DFT results

compound  symmetry  system  functional  N(E) within ~0.2 eV of EF [states/eV per atom]
La2CoSi  R3m  (11-20) surface, 4.0 Å film  DFT (LDA)  0.946